## VAu7 in Fm-3m
PBEsol results
lowest q = 0 optical phonon frequency ν_opt (minus sign if imaginary): 55.55 1/cm

## RhAsSe in P213, +1.5% biaxial strain in the (111) plane
r2SCAN results
lowest q = 0 optical phonon frequency ν_opt (minus sign if imaginary): 125.7 1/cm
average electronic part of the relative permittivity: 19.23
directionally averaged long-wavelength refractive index: 4.385

## hexagonal GaTe in P63/mmc
LDA results
lowest q = 0 optical phonon frequency ν_opt (minus sign if imaginary): 18.05 1/cm

## Ge2BiSbS5 in Cm
r2SCAN results
lowest q = 0 optical phonon frequency ν_opt (minus sign if imaginary): -104.5 1/cm

## half-Heusler TaIrSn
r2SCAN results
lowest q = 0 optical phonon frequency ν_opt (minus sign if imaginary): 159.1 1/cm
direction-averaged lattice contribution to the thermal conductivity at 300 K: 21.01 W m-1 K-1
isotopically pure lattice thermal conductivity κ_pure at 300 K, averaged over x, y and z: 21.44 W m-1 K-1

## tetragonal zinc indium selenide in #111, (001) in-plane biaxial strain of +1%
HSE06 results
lowest q = 0 optical phonon frequency ν_opt (minus sign if imaginary): 58.01 1/cm

## tetragonal AuCu2VSe4 in #111
PBEsol+U results
lowest q = 0 optical phonon frequency ν_opt (minus sign if imaginary): 43.44 1/cm

## Sr4La2AlInO2 in I4/mmm
MACE-MPA-0 (machine-learned potential) results
lowest q = 0 optical phonon frequency ν_opt (minus sign if imaginary): -71.91 1/cm